First-principles data

Ru2GaAs (space group P21); r²SCAN; D_calc: 9.97 g cm⁻³; energy relative to competing phases: 64 meV atom⁻¹; cohesive energy: 4.85 eV per atom; DOS at the Fermi level: 0.17 per eV per atom